First-principles data

ZrPb3S2 [P-3m1] by DFT (r2SCAN) => net spin moment 0.00 μB/atom
CuNaS [P4/nmm], compare: mixture by RPBE => RPBE equilibrium volume 17.87 Å3/atom, E_form (GGA-RPBE) -0.576 eV atom⁻¹